Calculated properties

With r²SCAN, we obtain for Cu2ZnSi2 (C2/m) (-2% biaxial strain in the (001) plane) a longest Cu bond length in the first coordination shell of 2.662 Å and a (001) out-of-plane strain of 2.837 %.

With r²SCAN, we obtain for Cu₂CoI₄ (Fmm2) (+0.75% biaxial strain in the (001) plane) a longest Cu bond length in the first coordination shell of 2.613 Å and a (001) out-of-plane strain of -0.889 %.

Calculations on Cu₂Ni₃Sn₂ (C2/m) (at 9 GPa) with r²SCAN yield a longest Cu bond length in the first coordination shell of 2.737 Å and a volume strain εV of -6.660 %.

Calculations on Mn₃CuAl₄ (Pmmm) (+1.2% biaxial strain in the (001) plane) with GGA-PBEsol yield a longest Cu bond length in the first coordination shell of 2.967 Å and a (001) out-of-plane strain of -0.669 %.

With r²SCAN, we obtain for Cd₅Cu (Cmmm) (at 8 GPa) a longest Cu bond length in the first coordination shell of 2.941 Å and a volume strain εV of -9.042 %.

With GGA-PBEsol, we obtain for CoNiFeCu (Pmm2) a longest Cu bond length in the first coordination shell of 2.511 Å.

Calculations on MgCu₂SiSSe₃ (Cm) (-0.8% biaxial strain in the (001) plane) with HSE yield a longest Cu bond length in the first coordination shell of 2.444 Å and a (001) out-of-plane strain of 1.010 %.

With r²SCAN, we obtain for CuMnO₂ (P-1) (-0.5% uniaxial strain along [100]) a longest Cu bond length in the first coordination shell of 1.832 Å and an average strain perpendicular to the loading direction of 0.137 %.

With r²SCAN, we obtain for ordered Cu₂Al₀.₅In₀.₅S₃ (Cm) (+1% uniaxial strain along [001]) a longest Cu bond length in the first coordination shell of 2.351 Å and an average strain perpendicular to the loading direction of -0.337 %.

With r²SCAN, we obtain for CuNbO3 (C2/m) (+1% uniaxial strain along [001]) a longest Cu bond length in the first coordination shell of 1.871 Å and an average strain perpendicular to the loading direction of -0.120 %.

With r2SCAN+D3(BJ), we obtain for CuInBr₄ (C2/m) (-2.4% biaxial strain in the (100) plane) a longest Cu bond length in the first coordination shell of 2.671 Å and a (100) out-of-plane strain of 1.633 %.

With r²SCAN, we obtain for V₄CuNi₃ (Fmm2) (-0.75% biaxial strain in the (001) plane) a longest Cu bond length in the first coordination shell of 2.669 Å and a (001) out-of-plane strain of 0.647 %.

With r²SCAN, we obtain for TiNiCu₄Al₂ (Pmmm) (-1% biaxial strain in the (010) plane) a longest Cu bond length in the first coordination shell of 2.791 Å.

Calculations on eta2-AlCu (C2/m) (+2.25% biaxial strain in the (001) plane) with r²SCAN yield a longest Cu bond length in the first coordination shell of 2.698 Å and a (001) out-of-plane strain of -1.319 %.

With r²SCAN, we obtain for Sc2CuAgO4 (C2/m) (at 1.5 GPa) a longest Cu bond length in the first coordination shell of 1.858 Å and a volume strain εV of -1.076 %.

Calculations on Pd₅AuCu₈ (Amm2) (at 5 GPa) with r²SCAN yield a longest Cu bond length in the first coordination shell of 2.831 Å and a volume strain εV of -2.694 %.